HfF₄(-111) slab, reaction Hf* + 4 F* + SiCl4(g) → Hf vacancy + HfF3Cl(g) + SiFCl3(g) at a top Hf atom (originally bonded to 6 F), A = 1.78 nm² per surface cell by r²SCAN+rVV10 (remark: this method missed its lab check on which materials etch) => overall energy of reaction per atom etched 2.60 eV
surface reaction H₂(ads) + F(ads) → HF(ads) + H(ads) on Ir(211) bearing 14.6 preadsorbed F per nm², lateral cell area: 1.09 nm² by RPBE//rev-vdW-DF2 (remark: not checked against measurements; the layer rearranges into a higher form than its reference, and a lower one may exist; an adsorbed state may be short-lived; the layer rearranges into a lower form than its reference; the layer has a lower arrangement that the search missed) => reaction energy E_rxn, non-interacting separate adsorbates -1.80 eV
bare Rh(111), Ti atom (in I3Ti; bonded to 3 I, and to 4 Rh of the surface) of reacted TiI4 (split into I3Ti (on Rh) and I (on Rh)), coverage 1.01 per nm² by r²SCAN ΔSCF on r²SCAN+rVV10 geometries (remark: its lab check passed, but had no case like this; its calibration, in a metal, may not carry over; other products may be lower; less sure for a transition metal in a compound) => Ti 2p3/2 core-level binding energy relative to EF (calibrated against one experimental peak) 454.43 eV
pristine Ge(100) in the p(2×2) asymmetric-dimer structure, band of the antisymmetric deformation of CH3 bonded to Si (mixed with the umbrella of CH3 bonded to N; 6 modes per cell) at the reacting site after the step SiMe3(NMe2) → SiMe3* + NMe2*, A_cell = 1.3 nm² by r²SCAN+rVV10 (remark: the product may have lower forms) => lowest harmonic normal-mode frequency within the band 1422 1/cm, highest harmonic frequency in the band 1445 1/cm
β-Si₃N₄(0001) carrying 6.0 nm⁻² F and 6.0 nm⁻² NH, recoil ejection of NH from the surface, kick 25° from the outward normal at a random open azimuth to the group NH as a whole, which has 2 N-Si bonds to the surface and whose N lies 1.32 Å below the highest atom, 1.50 nm² cell at 0 K by r2SCAN (remark: on a coarse k-mesh that may miss the band edges) => computed band gap Eg of the slab prior to recoil 4.95 eV
Al-vacancy defect near the interface of pseudomorphically strained Al₀.₅Ga₀.₅N on GaN(0001), depth 1.6 Å in Al₀.₅Ga₀.₅N from interface 1, GaN Ga-face (0001) contacting Al₀.₅Ga₀.₅N, bonded to 4 N by HSE06 (remark: one site in one model; the defect moves or rebonds away from this site; this method missed its lab check) => isotropic N-14 hyperfine coupling constant of the atom with the largest spin density, charge state +4 30.3 MHz
Si0.5Ge0.5(100), with OH on each dimer's Si and H on its Ge, on alternate sides of the row, band of the symmetric Hf-N stretch of N bonded to two C and Hf (mixed with the rock of CH3 bonded to N; symmetric N-C stretch of CH3 bonded to N; one mode per cell) at the reacting site after the step O-H* + Hf(NMe2)4 → O-Hf(NMe2)3* + HNMe2, 1.2 nm² cell by r²SCAN+rVV10 (remark: not checked against measurements; one random arrangement of the alloy; the product may have lower forms) => absolute IR intensity A per cell (E-field perpendicular to the surface) 2.8 km/mol
Al/Al(111), single adatom at an A-type step with alternating Al and Zn edge atoms by r²SCAN+rVV10 (remark: this method missed its lab check on metal adatoms; the adatom is metastable, as it's lower once it enters or rearranges the surface; the added element's arrangement is assumed) => E_ads at the step foot (vs. free atom, negative = bound) -3.665 eV
fluorinated α-Al2O3(0001), with 15.3 bridging F per nm², after adsorbing 5.8 HF per nm², 1.37 nm² cell by r²SCAN+rVV10 (remark: a rebuilt layer, which a real surface needn't reach; from a provisional projection) => pre-modification mean ICOHP of the back bonds to O that survive, at surface Al that becomes bonded to 1 added F -4.61 eV, mean ICOHP of the intact Al–O back bonds after modification, for surface Al bonded to 1 added F -4.81 eV
tungsten occupying aluminum sites at a Σ7 (321)/[-111] symmetrical tilt boundary in NiAl with the CsCl structure, 3.26 solute atoms/nm² by LAK + Landauer transport (remark: the same calculation in r2SCAN missed its lab check on pure metals' clean boundaries; may not be converged) => solute-induced increase in specific grain boundary resistance 0.584 fΩ m², AR 1.37 fΩ m², mean electron reflection probability 58.9 %, G/A (Landauer) 0.4287 ×10¹⁵ S/m²
reaction hfac* → CF3CCHC(CF3)O* + O* on Al/Cu-terminated θ-CuAl2(101), hfac: hexafluoroacetylacetonate by harmonic transition-state theory on optB88-vdW//rev-vdW-DF2 (remark: the same calculation in rev-vdW-DF2 missed its lab check on barriers; the surface itself rearranges; further bonds break past the saddle) => log10 of the forward rate constant in s⁻¹ at 200 °C 9.6, log10 of the forward rate constant in s⁻¹ at 300 °C 10.2, log10 of the forward rate constant in s⁻¹ at 400 °C 10.6
Co interstitial in a-LaAlO₃, mean of per-cell minimum-energy sites by PBEsol on r²SCAN geometries (remark: not checked against measurements; a learned potential made the glass) => (3+/2+) level relative to the valence band maximum 1.18 eV, (2+/+) level relative to the valence band maximum 1.92 eV, (+/0) level relative to the valence band maximum 2.25 eV, acceptor ionization energy (0/−) 2.94 eV
a-In-Ga-O (cation ratio In:Ga = 3:1), O atom (bonded to 3 In and 1 Ga; 3.74 Å from the defect) at interstitial H (charge -1; as H on metal; nearest metals Ga at 1.6 Å, Ga at 2.9 Å, In at 2.9 Å, In at 3.0 Å and Ga at 3.2 Å) by HSE06 on r²SCAN geometries (remark: such values missed their lab check; a learned potential made the glass; usually not the lowest form at this charge; the sign means little, as η is near 1) => ¹⁷O quadrupolar coupling constant C_Q -1.63 MHz
4H-SiC, complex formed by a S substitutional on C and antisite C on the Si sublattice, 4H polytype, charge +1, spin 1/2, on the hexagonal site of C and the quasi-cubic site of Si, about Cs symmetry, nucleus: Si with 4 C at 1.87 to 1.89 Å, 2.61 Å from the atom with the most spin, mean of 2 alike by HSE06 (remark: the isotropic part lacks core polarization) => isotropic hyperfine constant a(²⁹Si) -53.7 MHz, A_dip(²⁹Si) (A∥ = A_iso + 2A_dip) -2.75 MHz
bare θ-TaN(0001), ending in Ta, C atom (in C6MoO6; bonded to O and Mo, and to 3 Ta of the surface; one of 4 alike) of reacted Mo(CO)6 (split into C5MoO5 (on Ta) and CO (on Ta)), coverage 1.12 per nm² by r²SCAN on r²SCAN+rVV10 geometries (remark: the surface is metastable, as it has a lower form; other products may be lower) => ground-state Bader charge of C -0.16 e, atoms-in-molecules (AIM) charge on C with the core vacancy present and its charge counted -0.70 e, core-hole-induced increase in the adsorbate's Bader electron count (overestimates CT) 1.07, range (max − min) of C 1s shifts over like atoms in the initial-state approximation 0.34 eV
β-Ga₂O₃, Ir substitutional on Ga, charge +2, spin 1, on the Ga site with 6 O at a mean 2.00 Å, about Cs symmetry, nucleus: Ga with 6 O at 1.91 to 2.11 Å, 3.13 Å from the atom with the most spin, mean of 2 alike by HSE06 (remark: the isotropic part lacks core polarization) => A_iso(⁶⁹Ga) -10.9 MHz, b(⁶⁹Ga) (axial hf term, A∥ = a + 2b) 0.34 MHz
intermediate of the aqueous Si(OSiH₃)(OH)₂-OSiH₃ + HF₂⁻ reaction (Si–O cleavage, SiO₂ cluster model), 1 further explicit water, etchant at 1 mol/L, associative path; at this point: adduct by ωB97M-V/SMD//B3LYP-D4 => Si(central)–O(leaving) Wiberg index 0.67, central Si atomic charge (IAO) 1.90 e, IAO atomic charge on the departing O atom -1.02 e, Si-F Wiberg bond order (new bond) 0.46
α-cristobalite SiO2(101) with 4.9 single silanols per nm², band of the O-H stretch of hydrogen-bonded OH bonded to Si (one mode per cell) at the reacting site after the step O-HfBr3* + NH3 → O-HfBr2(NH2)* + HBr (earlier: HfBr4 binds at O-H and loses Br as HBr), 1.6 nm² cell by rev-vdW-DF2 (remark: the product may have lower forms) => avg. bond length (stretching bonds) 1.008 angstrom
the 180° domain wall on (10-10) in wurtzite Al0.741Zn0.130Ti0.130N, the zigzag inversion boundary IDB*, one random arrangement of 216 sites by r²SCAN+rVV10 (remark: not checked against measurements) => domain wall energy density 200 mJ/m², average activation energy per unit wall area for moving a flat domain wall by one step 387 mJ/m²
wurtzite AlN (space group P63mc), Ge on Al's site next to a vacancy of N, net spin 0 μB at charge 0 and 1 μB at charge -1, in a metastable form at charge 0 by HISS (remark: one charge is never the lowest (negative U)) => ΔQ (0/-1) 1.55 amu^½ Å, max. atomic displacement, 0/-1 0.17 angstrom
WC(0001) with W termination, clean, etch step CF4(g) → CF3 (on 3 W) + F (on 1 W) (CF4 breaking its C-F bond), A = 0.88 nm² per surface cell by rev-vdW-DF2//r²SCAN+rVV10 (remark: not checked against measurements) => adsorption energy of the reactant in the initial state, negative when bound -0.14 eV, reaction energy relative to the separated reactants -1.32 eV, reaction energy of the same dissociation from separated reactants to the lowest-energy product found (bonding may differ from the equation) -1.59 eV
orthorhombic (Pca2_1) Hf₀.₅Zr₀.₅O₂(111) ferroelectric capacitor with Ru(0001) electrodes at zero bias, thickness 6 cation planes, ordered alloy, hcp Ru electrodes strained onto the film, abrupt single-domain, P with respect to cubic fluorite, top interface with its first electrode layer replaced by W, P directed away from the top by RPBE on r²SCAN+rVV10 geometries (remark: the same calculation in HSE06 missed its lab check) => n-type SBH (polarization away from the interface) 1.38 eV, electron barrier height for polarization directed toward the interface 1.83 eV, p-type Schottky barrier with polarisation pointing away from the interface 2.73 eV, EF − EV at the interface that the polarisation points towards 2.29 eV
amorphous In2O3, O atom (bonded to 3 In; 2.90 Å from the defect) at interstitial H (charge -1; as H on metal; nearest metals In at 1.9 Å, In at 2.0 Å, In at 2.8 Å, In at 3.0 Å and In at 3.3 Å) by LAK on r²SCAN geometries (remark: such values missed their lab check; a learned potential made the glass; usually not the lowest form at this charge) => ¹⁷O quadrupolar coupling constant C_Q 4.94 MHz
Co (space group Fm-3m), pair of substitutional manganese (replacing cobalt) and interstitial oxygen atoms, supercell of 108 sites, pair distance 1.84 Å, 3 shared host neighbours, O with 3 neighbouring Co by PBEsol on rescaled r²SCAN geometries (remark: not checked against measurements) => E_bind (> 0 attractive, < 0 repulsive) -0.364 eV